Task: estimate the r2SCAN with the gap of HSE06, with independent particles result for Cs4MgZn5Te8 (space group P-42m, #111).
Answer: film k at 248 nm 1.52 and real part of the film's complex refractive index at 248 nm 2.80